Computed values

formula; system; theory; remark; infrared band strength per cell, summed over the two in-plane axes [km/mol]
alpha-cristobalite SiO2 (101) surface carrying 4.9 × 10¹⁴ single silanols/cm²; "band of the torsion of OH bonded to Hf (mixed with the skeletal bend at Hf bonded to Cl and four O; the lower in wavenumber of 2 such; one mode per cell) at the reacting site before the step O-HfCl(OH)2* + H2O → O-Hf(OH)3* + HCl (earlier: HfCl4 binds at O-H and loses Cl as HCl, then H2O replaces the grafted group's Cl with OH, releasing HCl (twice)), 1.6 nm² cell"; PBEsol; "not checked against measurements; less sure, as it couples to atoms that were held; rough, from few k-points"; 36